r2SCAN+rVV10 run on monoclinic SrZrSi₂O₇ (P2₁/c) finished: crystal density = 3.95 g/cc, energy above the convex hull of competing phases = 16 meV/atom, atomisation energy per atom = 6.80 eV/atom
DFT-r2SCAN run on monoclinic Ti₆N₅ (C2/m) finished: crystal density = 5.23 g/cc, energy above the convex hull of competing phases = -22 meV/atom, atomisation energy per atom = 6.59 eV/atom, density of states at the Fermi level = 0.45 per eV per atom
r2SCAN+rVV10 run on hexagonal KMo₃Te₃ (P6₃/m) finished: crystal density = 6.39 g/cc, energy above the convex hull of competing phases = -78 meV/atom, atomisation energy per atom = 4.35 eV/atom
DFT-PBEsol run on monoclinic Ba₂AlGe₂ (C2/m) finished: crystal density = 4.96 g/cc, energy above the convex hull of competing phases = 20 meV/atom, density of states at the Fermi level = 0.22 per eV per atom
DFT-r2SCAN run on orthorhombic Ho₃FeB₇ (Cmcm) finished: crystal density = 8.50 g/cc, energy above the convex hull of competing phases = -9 meV/atom, density of states at the Fermi level = 0.19 per eV per atom
DFT-r2SCAN run on β-silicon nitride (P6₃/m) finished: crystal density = 3.20 g/cc, energy above the convex hull of competing phases = -500 meV/atom, atomisation energy per atom = 6.02 eV/atom [measured: density = 3170 kg/m³ (β); Si3N4 (α, P31c): cohesive energy = 3993.2 kJ/mol]
DFT-PBEsol run on rock-salt zirconium nitride finished: crystal density = 7.41 g/cc, energy above the convex hull of competing phases = -97 meV/atom, density of states at the Fermi level = 0.33 per eV per atom [measured: density = 7.09 g/cm³ (cubic, 298 K)]
DFT-PBEsol run on hexagonal YbAgGe (P6̄2m) finished: crystal density = 9.84 g/cc, energy above the convex hull of competing phases = -42 meV/atom, density of states at the Fermi level = 1.17 per eV per atom [measured: density = 9.801 g/cm³ (ZrNiAl type, 298 K, from lattice constants)]
DFT-r2SCAN run on NaGe2N3 (Cmc21) finished: crystal density = 4.78 g/cc, energy above the convex hull of competing phases = -124 meV/atom, atomisation energy per atom = 4.21 eV/atom
DFT-r2SCAN run on YBO3 (Cmcm) finished: crystal density = 4.50 g/cc, energy above the convex hull of competing phases = -80 meV/atom, atomisation energy per atom = 7.11 eV/atom
r2SCAN+rVV10 run on CrSiS3 (R-3) finished: crystal density = 3.10 g/cc, energy above the convex hull of competing phases = 25 meV/atom, atomisation energy per atom = 4.40 eV/atom
DFT-r2SCAN run on cubic MnPd₃Cu₄ (Im3̄m) finished: crystal density = 9.86 g/cc, energy above the convex hull of competing phases = 80 meV/atom, atomisation energy per atom = 4.04 eV/atom, density of states at the Fermi level = 0.31 per eV per atom
DFT-r2SCAN run on Ac5Pt2O12 (C2/m) finished: crystal density = 8.93 g/cc, energy above the convex hull of competing phases = -10 meV/atom, atomisation energy per atom = 5.98 eV/atom, density of states at the Fermi level = 0.31 per eV per atom
r2SCAN+rVV10 run on anti-K2NiF4-type Ca₄Sb₂O finished: crystal density = 3.95 g/cc, energy above the convex hull of competing phases = -74 meV/atom, atomisation energy per atom = 4.35 eV/atom
DFT-r2SCAN run on PaSbO5 (C2/c) finished: crystal density = 7.25 g/cc, energy above the convex hull of competing phases = -70 meV/atom, atomisation energy per atom = 5.96 eV/atom
DFT-r2SCAN run on trigonal V₆CN₂ (P3̄1m) finished: crystal density = 6.08 g/cc, energy above the convex hull of competing phases = 0 meV/atom, atomisation energy per atom = 5.95 eV/atom, density of states at the Fermi level = 0.49 per eV per atom
r2SCANh run on tetragonal NaBa₈Zn₇As₈F₈ (I4̄m2) finished: crystal density = 5.55 g/cc, energy above the convex hull of competing phases = 26 meV/atom
DFT-r2SCAN run on tetragonal Mn₁₁Pd₂₁ (P4/mmm) finished: crystal density = 9.92 g/cc, energy above the convex hull of competing phases = 22 meV/atom, atomisation energy per atom = 4.24 eV/atom, density of states at the Fermi level = 0.45 per eV per atom
DFT-r2SCAN run on Y4Sn2C (I4/mmm) finished: crystal density = 5.49 g/cc, energy above the convex hull of competing phases = -13 meV/atom, atomisation energy per atom = 5.21 eV/atom, density of states at the Fermi level = 0.07 per eV per atom
DFT-r2SCAN run on UZnGe2 (P4/mmm) finished: crystal density = 9.80 g/cc, energy above the convex hull of competing phases = -5 meV/atom, atomisation energy per atom = 4.00 eV/atom, density of states at the Fermi level = 0.40 per eV per atom
DFT-r2SCAN run on Ag24CuP23S24 (Cm) finished: crystal density = 4.59 g/cc, energy above the convex hull of competing phases = 53 meV/atom, atomisation energy per atom = 3.22 eV/atom
r2SCAN+rVV10 run on tetragonal Cu₂MgSiS₄ (I4̄2m) finished: crystal density = 3.47 g/cc, energy above the convex hull of competing phases = 9 meV/atom, atomisation energy per atom = 4.25 eV/atom [measured: Cu2MgSiS4 (phase not stated): density = 3.392 g/cm³ (X-ray density, orthorhombic)]
DFT-r2SCAN run on orthorhombic Sc₅Hf₅Si₆ (Amm2) finished: crystal density = 7.02 g/cc, energy above the convex hull of competing phases = 52 meV/atom, atomisation energy per atom = 5.76 eV/atom, density of states at the Fermi level = 0.72 per eV per atom
r2SCAN+rVV10 run on cubic CaPbTe₂ (Fd3̄m) finished: crystal density = 6.25 g/cc, atomisation energy per atom = 3.76 eV/atom